Simulation summary

4H-silicon carbide, interstitial N (N_{i}), M_tot = 0 μ_B at q = +1, M_tot = 1 μ_B at q = 0 | DD-r2SCAN (remark: from an extrapolated curve; such barriers missed their lab check, and real ones can be far lower) | classical capture barrier from the configuration-coordinate curves (electron capture at charge +1): 2.19 eV
β-silicon nitride, nitrogen–silicon divacancy (V_{N}–V_{Si}), N site surrounded by 3 Si atoms averaging 1.74 Å away, m_tot(q = 0) = 1 μB, m_tot(q = -1) = 0 μB, q = 0 not in its ground-state configuration | HSE06 (remark: from an extrapolated curve; such barriers missed their lab check, and real ones can be far lower) | classical capture barrier from the configuration-coordinate curves (hole capture at charge -1): 0.07 eV
monoclinic hafnium oxide in P21/c, Sc substituting for Hf (Sc_{Hf}), M_tot = 2 μ_B at q = +1, M_tot = 1 μ_B at q = 0 | DD-r2SCAN (remark: the same atoms are lower as another defect; the carrier changes its orbital on the way; the host also self-traps holes; from an extrapolated curve; such barriers missed their lab check, and real ones can be far lower) | classical capture barrier from the configuration-coordinate curves (hole capture at charge 0): 0.04 eV | Marcus capture barrier (hole capture at charge 0): 0.04 eV
monoclinic IGZO in P2/m, Rh substituting for Ga (Rh_{Ga}), cation-ordered cell, M = 1 μB at charge +1, M = 2 μB at charge 0 | r2SCAN (remark: such barriers missed their lab check, and real ones can be far lower) | classical capture barrier from the configuration-coordinate curves (electron capture at charge +1): 0.00 eV | Marcus capture barrier (electron capture at charge +1): 0.00 eV | classical capture barrier from the configuration-coordinate curves (hole capture at charge 0): 0.00 eV | Marcus capture barrier (hole capture at charge 0): 0.01 eV
silicon-I, interstitial Ca (Ca_{i}), M_tot = 0 μ_B at q = +2, M_tot = 1 μ_B at q = +1 | HSE06 (remark: from an extrapolated curve; such barriers missed their lab check, and real ones can be far lower) | classical capture barrier from the configuration-coordinate curves (electron capture at charge +2): 0.82 eV
α-quartz silica, defect pair of Sn substituting for Si and an O-site vacancy (Sn_{Si}–V_{O}), M_tot = 1 μ_B at q = -1, M_tot = 0 μ_B at q = -2 | DD-r2SCAN (remark: the same atoms are lower as another defect; such barriers missed their lab check, and real ones can be far lower) | classical capture barrier from the configuration-coordinate curves (electron capture at charge -1): 0.00 eV | Marcus capture barrier (electron capture at charge -1): 0.00 eV